Computed values

compound	system	measured	method	result
tetragonal cesium superoxide	+1% biaxial strain parallel to (110)	-	GGA-PBE	density of electronic states g(E) within roughly 0.2 eV on either side of the Fermi level 2.203 states/eV per atom; avg. Fermi velocity v$_F$ 0.882 10⁵ m/s
rocksalt lithium fluoride	-	band gap 13.6 eV (NaCl structure)	GGA-PBEsol	calculated lowest direct bandgap 9.088 eV